Relaxed structures from a DFT study of atomic I adsorbed on Ni-terminated δ-Ni2Si(100) (axes b < a < c) precovered with 5.7 CO per nm²

They can include metastable forms and reference structures, such as a clean host or a free molecule. Learned potentials proposed many of the starting structures, and made any amorphous part.

A slab (C6INi48O6Si24), relaxed in rev-vdW-DF2 with the first 32 atoms held:
85
Lattice="10.2355 0 0 -0.551 10.2207 0 0 0 22.5" pbc="T T F"
Ni 0.311 1.679 6
Ni 7.85 4.234 6
Ni 5.154 6.789 6
Ni 2.457 9.344 6
Ni 4.737 0.949 6.646
Ni 2.041 3.504 6.646
Ni 9.58 6.059 6.646
Ni 6.883 8.614 6.646
Si 9.008 0.055 6.872
Si 6.311 2.61 6.872
Si 3.615 5.165 6.872
Si 0.918 7.72 6.872
Si 2.542 1.332 7.232
Si -0.155 3.887 7.232
Si 7.384 6.443 7.232
Si 4.687 8.998 7.232
Ni 8.507 2.226 7.459
Ni 5.81 4.782 7.459
Ni 3.114 7.337 7.459
Ni 0.417 9.892 7.459
Ni 6.777 0.401 8.104
Ni 4.081 2.956 8.104
Ni 1.384 5.511 8.104
Ni 8.923 8.067 8.104
Ni 0.762 2.154 8.508
Ni 8.3 4.709 8.508
Ni 5.604 7.264 8.508
Ni 2.907 9.819 8.508
Ni 9.268 0.329 9.154
Ni 6.571 2.884 9.154
Ni 3.874 5.439 9.154
Ni 1.178 7.994 9.154
Si 5.005 1.216 9.317
Si 2.305 3.783 9.298
Si 9.845 6.337 9.298
Si 7.136 8.895 9.317
Si 6.051 5.044 9.734
Si 0.666 10.146 9.734
Si 8.734 2.467 9.792
Si 3.333 7.568 9.79
Ni 2.803 1.599 9.891
Ni 0.084 4.138 9.894
Ni 7.638 6.716 9.891
Ni 4.899 9.22 9.93
Ni 7.17 0.814 10.545
Ni 1.816 5.966 10.619
Ni 4.566 3.454 10.659
Ni 9.396 8.576 10.658
Ni 0.346 1.62 11.061
Ni 7.788 4.264 11.062
Ni 5.151 6.742 11.052
Ni 2.411 9.339 11.052
Ni 4.705 0.878 11.533
Ni 2 3.452 11.499
Ni 9.534 6.01 11.499
Ni 6.819 8.573 11.533
Si 6.233 2.534 12.133
Si 3.526 5.065 12.148
Si 0.825 7.624 12.149
Si 8.388 10.191 12.126
Si 2.512 1.265 12.162
Ni 8.475 2.191 12.2
Si -0.203 3.833 12.19
Si 7.321 6.406 12.162
Si 4.669 8.975 12.31
Ni 3.066 7.286 12.373
Ni 5.775 4.756 12.603
Ni 0.394 9.855 12.602
Ni 6.78 0.396 12.942
Ni 3.984 2.848 12.988
Ni 1.3 5.417 12.964
Ni 8.827 7.958 12.987
C 0.519 10.121 14.35
C 6.017 4.914 14.352
C 6.873 0.429 14.71
C 3.792 2.601 14.732
C 1.2 5.253 14.726
C 8.652 7.697 14.732
I 3.743 8.015 14.744
O 1.109 0.087 15.483
O 6.187 4.979 15.487
O 6.967 0.466 15.855
O 3.667 2.417 15.86
O 1.138 5.133 15.867
O 8.533 7.509 15.859

A slab (C6INi48O6Si24), relaxed in rev-vdW-DF2 with the first 32 atoms held:
85
Lattice="10.2355 0 0 -0.551 10.2207 0 0 0 22.5" pbc="T T F"
Ni 0.311 1.679 6
Ni 7.85 4.234 6
Ni 5.154 6.789 6
Ni 2.457 9.344 6
Ni 4.737 0.949 6.646
Ni 2.041 3.504 6.646
Ni 9.58 6.059 6.646
Ni 6.883 8.614 6.646
Si 9.008 0.055 6.872
Si 6.311 2.61 6.872
Si 3.615 5.165 6.872
Si 0.918 7.72 6.872
Si 2.542 1.332 7.232
Si -0.155 3.887 7.232
Si 7.384 6.443 7.232
Si 4.687 8.998 7.232
Ni 8.507 2.226 7.459
Ni 5.81 4.782 7.459
Ni 3.114 7.337 7.459
Ni 0.417 9.892 7.459
Ni 6.777 0.401 8.104
Ni 4.081 2.956 8.104
Ni 1.384 5.511 8.104
Ni 8.923 8.067 8.104
Ni 0.762 2.154 8.508
Ni 8.3 4.709 8.508
Ni 5.604 7.264 8.508
Ni 2.907 9.819 8.508
Ni 9.268 0.329 9.154
Ni 6.571 2.884 9.154
Ni 3.874 5.439 9.154
Ni 1.178 7.994 9.154
Si 5.006 1.229 9.302
Si 2.3 3.784 9.3
Si 9.845 6.333 9.299
Si 7.148 8.898 9.302
Si 8.743 2.476 9.748
Si 6.061 5.039 9.741
Si 0.66 10.156 9.741
Si 3.357 7.593 9.768
Ni 2.792 1.601 9.889
Ni 0.077 4.131 9.895
Ni 7.64 6.707 9.889
Ni 4.935 9.258 9.9
Ni 4.56 3.445 10.645
Ni 1.828 5.98 10.555
Ni 9.385 8.571 10.646
Ni 7.248 0.897 10.661
Ni 0.242 1.612 11.085
Ni 7.787 4.161 11.085
Ni 5.109 6.719 11.088
Ni 2.389 9.296 11.089
Ni 4.678 0.882 11.499
Ni 1.966 3.449 11.51
Ni 9.529 5.981 11.509
Ni 6.821 8.55 11.5
Si 6.204 2.5 12.15
Si 3.516 5.061 12.078
Si 0.819 7.616 12.079
Si 8.353 10.162 12.149
Si 2.466 1.269 12.152
Si -0.202 3.837 12.201
Si 7.325 6.363 12.151
Si 4.61 8.915 12.183
Ni 3.057 7.277 12.471
Ni 8.46 2.177 12.596
Ni 5.761 4.732 12.592
Ni 0.37 9.841 12.592
Ni 1.321 5.443 12.947
Ni 6.66 0.277 12.983
Ni 3.957 2.842 12.97
Ni 8.816 7.936 12.97
C 8.637 2.37 14.349
C 5.972 4.929 14.34
C 0.545 10.069 14.34
C 6.419 0.022 14.719
C 3.754 2.624 14.717
C 8.627 7.705 14.717
I 2.431 6.618 14.91
O 1.185 0.016 15.475
O 8.741 2.486 15.489
O 6.126 5.037 15.475
O 3.615 2.467 15.848
O 8.497 7.542 15.848
O 5.693 10.056 15.84

A slab (C6INi48O6Si24), relaxed in rev-vdW-DF2 with the first 32 atoms held:
85
Lattice="10.2355 0 0 -0.551 10.2207 0 0 0 22.5" pbc="T T F"
Ni 0.311 1.679 6
Ni 7.85 4.234 6
Ni 5.154 6.789 6
Ni 2.457 9.344 6
Ni 4.737 0.949 6.646
Ni 2.041 3.504 6.646
Ni 9.58 6.059 6.646
Ni 6.883 8.614 6.646
Si 9.008 0.055 6.872
Si 6.311 2.61 6.872
Si 3.615 5.165 6.872
Si 0.918 7.72 6.872
Si 2.542 1.332 7.232
Si -0.155 3.887 7.232
Si 7.384 6.443 7.232
Si 4.687 8.998 7.232
Ni 8.507 2.226 7.459
Ni 5.81 4.782 7.459
Ni 3.114 7.337 7.459
Ni 0.417 9.892 7.459
Ni 6.777 0.401 8.104
Ni 4.081 2.956 8.104
Ni 1.384 5.511 8.104
Ni 8.923 8.067 8.104
Ni 0.762 2.154 8.508
Ni 8.3 4.709 8.508
Ni 5.604 7.264 8.508
Ni 2.907 9.819 8.508
Ni 9.268 0.329 9.154
Ni 6.571 2.884 9.154
Ni 3.874 5.439 9.154
Ni 1.178 7.994 9.154
Si 5.006 1.229 9.301
Si 2.3 3.784 9.3
Si 9.846 6.333 9.3
Si 7.148 8.898 9.302
Si 8.743 2.476 9.748
Si 6.061 5.039 9.74
Si 0.661 10.156 9.741
Si 3.357 7.593 9.767
Ni 2.792 1.602 9.889
Ni 0.077 4.132 9.895
Ni 7.64 6.707 9.889
Ni 4.934 9.258 9.9
Ni 4.56 3.446 10.646
Ni 1.829 5.981 10.556
Ni 9.386 8.571 10.646
Ni 7.248 0.898 10.661
Ni 0.242 1.612 11.085
Ni 7.787 4.161 11.085
Ni 5.108 6.719 11.089
Ni 2.389 9.295 11.089
Ni 4.678 0.882 11.498
Ni 1.966 3.449 11.51
Ni 9.529 5.982 11.51
Ni 6.82 8.551 11.499
Si 6.204 2.5 12.149
Si 3.515 5.061 12.08
Si 0.82 7.616 12.08
Si 8.353 10.162 12.149
Si 2.465 1.268 12.151
Si -0.202 3.837 12.201
Si 7.325 6.363 12.152
Si 4.61 8.915 12.183
Ni 3.057 7.277 12.474
Ni 8.46 2.177 12.596
Ni 5.761 4.732 12.592
Ni 0.37 9.84 12.592
Ni 1.32 5.444 12.948
Ni 6.66 0.277 12.983
Ni 3.958 2.84 12.97
Ni 8.815 7.937 12.97
C 8.642 2.371 14.348
C 5.974 4.922 14.341
C 0.548 10.066 14.341
C 6.425 0.025 14.72
C 3.756 2.613 14.716
C 8.602 7.724 14.717
I 2.43 6.618 14.912
O 1.192 0.01 15.475
O 8.749 2.487 15.488
O 6.132 5.024 15.476
O 3.619 2.449 15.846
O 8.449 7.578 15.847
O 5.704 10.062 15.842

A slab (C6INi48O6Si24), relaxed in rev-vdW-DF2 with the first 32 atoms held:
85
Lattice="10.2355 0 0 -0.551 10.2207 0 0 0 22.5" pbc="T T F"
Ni 0.311 1.679 6
Ni 7.85 4.234 6
Ni 5.154 6.789 6
Ni 2.457 9.344 6
Ni 4.737 0.949 6.646
Ni 2.041 3.504 6.646
Ni 9.58 6.059 6.646
Ni 6.883 8.614 6.646
Si 9.008 0.055 6.872
Si 6.311 2.61 6.872
Si 3.615 5.165 6.872
Si 0.918 7.72 6.872
Si 2.542 1.332 7.232
Si -0.155 3.887 7.232
Si 7.384 6.443 7.232
Si 4.687 8.998 7.232
Ni 8.507 2.226 7.459
Ni 5.81 4.782 7.459
Ni 3.114 7.337 7.459
Ni 0.417 9.892 7.459
Ni 6.777 0.401 8.104
Ni 4.081 2.956 8.104
Ni 1.384 5.511 8.104
Ni 8.923 8.067 8.104
Ni 0.762 2.154 8.508
Ni 8.3 4.709 8.508
Ni 5.604 7.264 8.508
Ni 2.907 9.819 8.508
Ni 9.268 0.329 9.154
Ni 6.571 2.884 9.154
Ni 3.874 5.439 9.154
Ni 1.178 7.994 9.154
Si 4.993 1.23 9.322
Si 2.311 3.776 9.314
Si 9.847 6.336 9.294
Si 7.143 8.893 9.3
Si 6.051 5.045 9.735
Si 3.347 7.582 9.748
Si 8.732 2.466 9.795
Si 0.652 10.132 9.783
Ni 2.788 1.588 9.928
Ni 0.099 4.145 9.893
Ni 7.631 6.701 9.883
Ni 4.911 9.241 9.89
Ni 7.156 0.81 10.559
Ni 9.349 8.53 10.606
Ni 4.578 3.464 10.656
Ni 1.86 6.006 10.661
Ni 0.359 1.686 11.033
Ni 2.455 9.303 11.049
Ni 7.788 4.252 11.067
Ni 5.091 6.73 11.07
Ni 4.675 0.91 11.538
Ni 2.022 3.462 11.528
Ni 9.545 5.996 11.494
Ni 6.81 8.551 11.501
Si 3.545 5.088 12.144
Si 0.825 7.622 12.138
Ni 8.471 2.165 12.202
Si 6.238 2.53 12.162
Si -0.198 3.819 12.184
Si 7.338 6.4 12.153
Si 4.642 8.973 12.184
Si 8.348 10.165 12.153
Si 2.506 1.295 12.285
Ni 0.355 9.836 12.365
Ni 5.8 4.777 12.615
Ni 3.081 7.317 12.577
Ni 6.723 0.347 12.954
Ni 4.031 2.907 12.991
Ni 1.294 5.41 12.992
Ni 8.835 7.959 12.95
C 6.036 5.095 14.342
C 3.306 7.5 14.324
C 6.684 0.263 14.723
I 1.482 0.379 14.736
C 1.11 5.163 14.738
C 8.729 7.785 14.71
C 3.995 2.822 14.763
O 6.177 5.311 15.463
O 3.473 7.593 15.458
O 6.661 0.203 15.87
O 4.022 2.8 15.912
O 0.992 4.984 15.867
O 8.662 7.659 15.85

A slab (C6INi48O6Si24), relaxed in rev-vdW-DF2 with the first 32 atoms held:
85
Lattice="10.2355 0 0 -0.551 10.2207 0 0 0 22.5" pbc="T T F"
Ni 0.311 1.679 6
Ni 7.85 4.234 6
Ni 5.154 6.789 6
Ni 2.457 9.344 6
Ni 4.737 0.949 6.646
Ni 2.041 3.504 6.646
Ni 9.58 6.059 6.646
Ni 6.883 8.614 6.646
Si 9.008 0.055 6.872
Si 6.311 2.61 6.872
Si 3.615 5.165 6.872
Si 0.918 7.72 6.872
Si 2.542 1.332 7.232
Si -0.155 3.887 7.232
Si 7.384 6.443 7.232
Si 4.687 8.998 7.232
Ni 8.507 2.226 7.459
Ni 5.81 4.782 7.459
Ni 3.114 7.337 7.459
Ni 0.417 9.892 7.459
Ni 6.777 0.401 8.104
Ni 4.081 2.956 8.104
Ni 1.384 5.511 8.104
Ni 8.923 8.067 8.104
Ni 0.762 2.154 8.508
Ni 8.3 4.709 8.508
Ni 5.604 7.264 8.508
Ni 2.907 9.819 8.508
Ni 9.268 0.329 9.154
Ni 6.571 2.884 9.154
Ni 3.874 5.439 9.154
Ni 1.178 7.994 9.154
Si 4.996 1.222 9.254
Si 2.311 3.789 9.323
Si 9.85 6.344 9.316
Si 7.153 8.899 9.324
Si 8.76 2.491 9.731
Si 6.061 5.049 9.731
Si 3.351 7.588 9.745
Si 0.655 10.142 9.745
Ni 2.779 1.592 9.878
Ni 0.104 4.152 9.903
Ni 7.634 6.716 9.904
Ni 4.934 9.248 9.878
Ni 7.284 0.881 10.62
Ni 4.532 3.488 10.62
Ni 1.864 5.999 10.678
Ni 9.384 8.573 10.678
Ni 0.219 1.594 11.093
Ni 7.799 4.181 11.077
Ni 5.073 6.693 11.093
Ni 2.364 9.246 11.113
Ni 4.656 0.862 11.418
Ni 1.994 3.406 11.537
Ni 9.513 5.988 11.514
Ni 6.788 8.562 11.538
Si 6.233 2.527 11.968
Si 2.443 1.232 12.145
Si 4.593 8.894 12.145
Si 10.016 3.791 12.163
Si 3.506 5.014 12.176
Si 7.292 6.373 12.164
Si 0.797 7.593 12.181
Si 8.312 10.158 12.177
Ni 8.437 2.166 12.593
Ni 5.754 4.709 12.593
Ni 3.052 7.255 12.624
Ni 0.338 9.827 12.623
Ni 6.54 0.34 12.947
Ni 4.032 2.716 12.947
Ni 1.264 5.36 13.001
Ni 8.78 7.937 13.001
C 8.514 2.304 14.356
C 5.884 4.795 14.356
C 3.272 7.436 14.373
C 0.504 10.062 14.372
C 1.001 5.143 14.738
C 8.587 7.657 14.739
I 4.895 1.116 14.774
O 8.6 2.405 15.499
O 5.978 4.887 15.499
O 3.406 7.522 15.512
O 0.579 10.206 15.511
O 0.813 4.99 15.863
O 8.454 7.455 15.863

A slab (C6Ni48O6Si24), relaxed in rev-vdW-DF2 with the first 32 atoms held:
84
Lattice="10.2355 0 0 -0.551 10.2207 0 0 0 22.5" pbc="T T F"
Ni 0.311 1.679 6
Ni 7.85 4.234 6
Ni 5.154 6.789 6
Ni 2.457 9.344 6
Ni 4.737 0.949 6.646
Ni 2.041 3.504 6.646
Ni 9.58 6.059 6.646
Ni 6.883 8.614 6.646
Si 9.008 0.055 6.872
Si 6.311 2.61 6.872
Si 3.615 5.165 6.872
Si 0.918 7.72 6.872
Si 2.542 1.332 7.232
Si -0.155 3.887 7.232
Si 7.384 6.443 7.232
Si 4.687 8.998 7.232
Ni 8.507 2.226 7.459
Ni 5.81 4.782 7.459
Ni 3.114 7.337 7.459
Ni 0.417 9.892 7.459
Ni 6.777 0.401 8.104
Ni 4.081 2.956 8.104
Ni 1.384 5.511 8.104
Ni 8.923 8.067 8.104
Ni 0.762 2.154 8.508
Ni 8.3 4.709 8.508
Ni 5.604 7.264 8.508
Ni 2.907 9.819 8.508
Ni 9.268 0.329 9.154
Ni 6.571 2.884 9.154
Ni 3.874 5.439 9.154
Ni 1.178 7.994 9.154
Si 5.004 1.232 9.3
Si 2.301 3.789 9.321
Si 9.85 6.335 9.321
Si 7.152 8.895 9.3
Si 8.739 2.472 9.745
Si 6.062 5.036 9.734
Si 0.657 10.157 9.734
Si 3.345 7.581 9.795
Ni 2.793 1.604 9.895
Ni 0.068 4.123 9.907
Ni 7.641 6.708 9.895
Ni 4.934 9.258 9.893
Ni 1.788 5.939 10.515
Ni 7.248 0.898 10.663
Ni 4.546 3.493 10.678
Ni 9.434 8.56 10.678
Ni 0.238 1.611 11.08
Ni 7.786 4.157 11.079
Ni 5.173 6.712 11.081
Ni 2.378 9.36 11.081
Ni 4.686 0.896 11.497
Ni 1.978 3.438 11.529
Ni 9.517 5.993 11.53
Ni 6.833 8.561 11.497
Si 6.208 2.51 12.141
Si 8.362 10.167 12.141
Si 2.471 1.278 12.163
Si -0.206 3.834 12.209
Si 3.516 5.063 12.21
Si 7.333 6.37 12.163
Ni 3.053 7.273 12.219
Si 0.822 7.617 12.211
Si 4.618 8.925 12.173
Ni 8.46 2.178 12.595
Ni 5.786 4.735 12.633
Ni 0.372 9.865 12.633
Ni 1.313 5.437 12.859
Ni 6.664 0.282 12.986
Ni 3.973 2.835 13.002
Ni 8.807 7.953 13.002
C 8.644 2.37 14.345
C 6.022 4.916 14.379
C 0.541 10.108 14.379
C 6.442 0.057 14.728
C 3.833 2.551 14.745
C 8.519 7.806 14.744
O 1.179 0.05 15.514
O 8.756 2.486 15.484
O 6.181 5.011 15.514
O 3.738 2.352 15.873
O 8.316 7.707 15.871
O 5.737 10.123 15.857
